Computed values

Q: What does r2SCAN+rVV10 give for Sn-substituted perovskite BaTiO$_3$ (4 Sn on Ti sites per 8 formula units) (1 SQS cell, stress = 0) (remark: not checked against measurements)?
A: The ΔE vs. 0.5 BaTiO$_3$ (perovskite) + 0.5 BaSnO$_3$ (perovskite) is -4.0 meV per formula unit.